Crystal, Case, Functional, Remark, Ni 2p3/2 core-level binding energy relative to EF (calibrated against one experimental peak) [eV]
"clean NiSi(010) (Pnma setting, b the shortest axis)", "surface Ni atom (bonded to H and 5 Si, and to Si of the adsorbate; 0.2 Å above the adsorbate-free surface's top heavy atom) beside intact adsorbed SiH3(NEt2), adsorbed at an areal density of 0.89/nm²", r2SCAN ΔSCF on r2SCAN+rVV10 geometries, "its lab check passed, but had no case like this; the thin slab distorts; the surface is metastable, as it has a lower form; its calibration, in a metal, may not carry over", 853.29